DFT results

When rhombohedral Ga$_2$Al$_3$Sb$_5$ in R3m is calculated with r2SCAN, the mean atomic volume is 29.3 Å³ per atom.
We ran PET-OMat-S (machine-learned potential) on Cr2AlC MAX phase in P63/mmc and found that its formation energy is -0.22 eV atom⁻¹.